Calculated properties

formula, system, functional, remark, ⁶⁹Ga isotropic hyperfine coupling constant [MHz], ⁶⁹Ga principal HFCC (smallest in magnitude) [MHz], ⁶⁹Ga hyperfine coupling A_yy (intermediate-magnitude principal value) [MHz], largest-magnitude principal component of the gallium-69 hyperfine interaction [MHz]
"InGaZnO₄ (amorphous, low density, 5.53 g/cm³)", "Ga atom (neighbours O at 1.82, 1.86 and 1.86 Å; H at 1.58 Å; nearest metal Zn at 3.13 Å; 1.58 Å from the defect) at an O vacancy holding one H (charge 0; as H on metal; the missing O was bonded to 1 In and 2 Ga; nearest metals Ga at 1.7 Å, In at 2.3 Å, Ga at 2.5 Å, Ga at 3.5 Å and Zn at 3.6 Å)", DFT (r2SCAN), not checked against measurements; a learned potential made the glass; it may ionize in a larger cell; this method's Ga and In couplings were 30 to 70% too small in two measured radicals; the isotropic part lacks core polarization; this form is never the stable one in HSE06, 101, 94.0, 95.0, 114
non-crystalline Ga-Zn oxide of metal composition Ga:Zn = 5:1, "Ga atom (neighbours O at 1.81, 1.82, 1.83 and 1.92 Å; nearest metal Ga at 2.87 Å; 3.07 Å from the defect) at an O vacancy (charge +1; the missing O was bonded to 2 Ga and 1 Zn; nearest metals Ga at 1.9 Å, Ga at 1.9 Å, Zn at 2.6 Å, Ga at 3.1 Å and Ga at 3.3 Å)", HSE06 on r2SCAN geometries, not checked against measurements; a learned potential made the glass; this method's Ga and In couplings were 30 to 70% too small in two measured radicals; the isotropic part lacks core polarization; this form is never the stable one in HSE06, -34.2, -33.3, -34.1, -35.4
non-crystalline Ga-Zn oxide of metal composition Ga:Zn = 1:1, "Ga atom (neighbours O at 1.78, 1.84 and 1.87 Å; nearest metal Zn at 2.71 Å; 1.93 Å from the defect) with the most spin in its sphere at an O vacancy holding two H (charge +1; as H2; the missing O was bonded to 2 Ga and 2 Zn; nearest metals Ga at 1.9 Å, Zn at 2.4 Å, Zn at 3.0 Å, Zn at 3.0 Å and Ga at 3.1 Å)", LAK on r2SCAN geometries, not checked against measurements; a learned potential made the glass; the isotropic part lacks core polarization; this form is never the stable one in HSE06, 1367, 1305, 1311, 1485
amorphous In-Ga-Zn oxide (In:Ga:Zn = 1:1:4), "Ga atom (neighbours O at 1.84, 1.84 and 1.89 Å; nearest metal Zn at 2.91 Å; 1.83 Å from the defect) with the most spin in its sphere at an O vacancy (charge +1; the missing O was bonded to 2 Ga and 2 Zn; nearest metals Ga at 1.8 Å, Ga at 1.9 Å, Zn at 2.5 Å, Zn at 2.7 Å and Zn at 3.3 Å)", HSE06 on r2SCAN geometries, not checked against measurements; a learned potential made the glass; it may ionize in a larger cell; this method's Ga and In couplings were 30 to 70% too small in two measured radicals; the isotropic part lacks core polarization; this form is never the stable one in HSE06, 2084, 2022, 2025, 2204
amorphous In-Ga-Zn oxide (In:Ga:Zn = 1:2:1), "Ga atom (neighbours O at 1.82, 1.85, 1.86 and 1.86 Å; nearest metal Zn at 2.81 Å; 2.31 Å from the defect) at interstitial H (charge 0; as H on metal; nearest metals Zn at 1.7 Å, Ga at 2.3 Å, Ga at 2.6 Å, Ga at 2.9 Å and Ga at 3.0 Å)", DFT (r2SCAN), a learned potential made the glass; this method's Ga and In couplings were 30 to 70% too small in two measured radicals; the isotropic part lacks core polarization; this form is never the stable one in HSE06, -57.1, -55.7, -57.4, -58.1
glassy Ga₂O₃, "Ga atom (neighbours O at 1.80, 1.86 and 1.89 Å; nearest metal Ga at 2.95 Å; 1.78 Å from the defect) with the most spin in its sphere at an O vacancy (charge +1; the missing O was bonded to 3 Ga; nearest metals Ga at 1.8 Å, Ga at 1.8 Å, Ga at 2.8 Å, Ga at 3.1 Å and Ga at 3.6 Å)", LAK on r2SCAN geometries, not checked against measurements; a learned potential made the glass; the isotropic part lacks core polarization; this form is never the stable one in HSE06, 1857, 1786, 1789, 1995
amorphous InGaZnO_x (In/Ga/Zn molar ratio 2/1/2), "Ga atom (neighbours O at 1.84, 1.85 and 1.89 Å; nearest metal Zn at 3.12 Å; 1.8 Å from the defect) with the most spin in its sphere at an O vacancy (charge +1; the missing O was bonded to 2 In, 1 Ga and 1 Zn; nearest metals Ga at 1.8 Å, Zn at 1.9 Å, In at 2.7 Å, In at 2.8 Å and Zn at 3.3 Å)", HSE06 on r2SCAN geometries, not checked against measurements; a learned potential made the glass; this method's Ga and In couplings were 30 to 70% too small in two measured radicals; the isotropic part lacks core polarization; this form is never the stable one in HSE06, 953, 904, 905, 1051
amorphous InGaZnO_x (In/Ga/Zn molar ratio 1/3/2), "Ga atom (neighbours O at 1.82, 1.83 and 1.86 Å; nearest metal Ga at 3.03 Å; 1.84 Å from the defect) with the most spin in its sphere at an O vacancy (charge +1; the missing O was bonded to 3 Ga; nearest metals Ga at 1.7 Å, Ga at 1.8 Å, Ga at 1.9 Å, Zn at 3.5 Å and Zn at 3.5 Å)", LAK on r2SCAN geometries, not checked against measurements; a learned potential made the glass; the isotropic part lacks core polarization; this form is never the stable one in HSE06, 1031, 968, 969, 1156
non-crystalline In-Ga oxide of metal composition In:Ga = 1:2, "Ga atom (neighbours O at 1.84, 1.85 and 1.87 Å; nearest metal Ga at 2.75 Å; 1.77 Å from the defect) with the most spin in its sphere at an O vacancy (charge +1; the missing O was bonded to 2 In and 2 Ga; nearest metals Ga at 1.8 Å, In at 2.1 Å, In at 2.2 Å, Ga at 2.5 Å and Ga at 3.8 Å)", LAK on r2SCAN geometries, not checked against measurements; a learned potential made the glass; the isotropic part lacks core polarization; this form is never the stable one in HSE06, 1526, 1458, 1463, 1658
amorphous InGaZnO_x (In/Ga/Zn molar ratio 1/3/6), "Ga atom (neighbours O at 1.80, 1.83, 1.84 and 1.90 Å; nearest metal Zn at 2.77 Å; 3.07 Å from the defect) at an O vacancy (charge +1; the missing O was bonded to 1 Ga and 3 Zn; nearest metals Zn at 2.1 Å, Zn at 2.2 Å, Zn at 2.5 Å, Ga at 2.5 Å and Ga at 3.1 Å)", LAK on r2SCAN geometries, not checked against measurements; a learned potential made the glass; the isotropic part lacks core polarization; this form is never the stable one in HSE06, 36.7, 31.1, 32.3, 46.8
amorphous In-Ga oxide (In:Ga = 1:1), "Ga atom (neighbours O at 1.86, 1.87, 1.88 and 1.94 Å; nearest metal Ga at 2.81 Å; 1.96 Å from the defect) at an O vacancy (charge +1; the missing O was bonded to 1 In and 2 Ga; nearest metals Ga at 1.9 Å, Ga at 2.0 Å, In at 2.5 Å, In at 2.9 Å and Ga at 3.2 Å)", LAK on r2SCAN geometries, not checked against measurements; a learned potential made the glass; it may ionize in a larger cell; the isotropic part lacks core polarization; this form is never the stable one in HSE06, 214, 189, 193, 260
non-crystalline Ga-Zn oxide of metal composition Ga:Zn = 2:1, "Ga atom (neighbours O at 1.83, 1.91, 1.92, 1.99 and 2.16 Å; nearest metal Ga at 2.84 Å; 4.91 Å from the defect) at an O vacancy (charge +1; the missing O was bonded to 2 Ga and 1 Zn; nearest metals Ga at 1.4 Å, Ga at 1.8 Å, Zn at 2.6 Å, Ga at 3.5 Å and Zn at 3.6 Å)", LAK on r2SCAN geometries, not checked against measurements; a learned potential made the glass; the isotropic part lacks core polarization; this form is never the stable one in HSE06, 11.8, 10.6, 10.9, 13.8